B2 cadmium(II) oxide was studied in G0W0@HSE06 with spin-orbit coupling, where its E_inv (G0W0, negative for inverted bands) equals 0.73 eV and its classification margin from one-shot GW equals 0.73 eV.

Within r²SCAN, HfMo2O5 (P-1) is found to have a calculated band-gap energy of 0.39 eV.

Within r²SCAN, CaYMnC2 (Pnma) is found to have a formation enthalpy of -0.23 eV/atom.

BeRh2SiS6 (P21/c, monoclinic) (without spin polarization) was studied in r2SCAN+rVV10, where its crystal density equals 4.19 g cm⁻³ and its E_coh equals 4.55 eV/atom.

The (21-30) surface of Mn2Al5 (P63/mmc) was studied in r²SCAN, where its surface energy per unit area equals 1.59 J/m².

Within r²SCAN, LiFeCo2 (P4/mmm, tetragonal) is found to have a total magnetic moment per atom of 1.52 μB per atom.

BaIn2Ge6As2 (P63/mmc, hexagonal) was studied in r²SCAN, where its total magnetic moment per atom equals 0.00 μB per atom.

Within r²SCAN, La2PdSiO6 (P212121, orthorhombic) is found to have a V/N of 14.2 Å³ per atom.

Within r²SCAN, Ta2MoN5 (C2, monoclinic) (without spin polarization) is found to have a V/N of 12.5 Å³ per atom.

MgAl2SiC3 (Pnma, orthorhombic) was studied in r²SCAN, where its V/N equals 11.0 Å³ per atom.

Within r2SCAN+rVV10, LaMg3InAs4 (P3m1, trigonal) is found to have a total magnetic moment per atom of 0.00 μB per atom.

Within r2SCAN+DMFT at 600 K with a fixed double counting, paramagnetic, LuCo4Ge2 (P42/mnm, tetragonal) (double counting: fixed, bands: r2scan, kelvin: 600) is found to have a DMFT spectral gap in the paramagnetic state of 0.0 eV, a largest long-time local moment (z component, paramagnetic DMFT) of 0.28 μB and a largest single-axis instantaneous local moment from dynamical mean-field theory of 1.46 μB.

Ti2Ge2O5 (Pnma, orthorhombic) was studied in r2SCAN+U, where its crystal density equals 4.26 g cm⁻³ and its E_compound − E_competing phases equals 102 meV per atom.

Within r²SCAN, Cr8FeSi3 (P42/mmc, tetragonal) is found to have a total magnetic moment per atom of 0.16 μB per atom.

tetragonal lanthanum dicarbide was studied in r²SCAN, where its total magnetic moment per atom equals 0.00 μB per atom.

TiGe2O6 (P42/mnm, tetragonal) was studied in r2SCAN+U, where its crystal density equals 5.50 g cm⁻³ and its E_compound − E_competing phases equals 29 meV per atom.